Computed values

Task: estimate the r2SCAN+rVV10 result for monoclinic ZrO₂ (P21/c) containing Mo substituents at 12.5% of cation sites, with charge neutrality kept by cation vacancies at 6.25% of cation sites (no applied stress, one SQS realization with cell contents Zr₂₆Mo₄O₆₄).
Answer: average Bader charge per Mo atom 2.82 e, average Bader charge per Zr atom 2.68 e and average Bader charge per O atom -1.27 e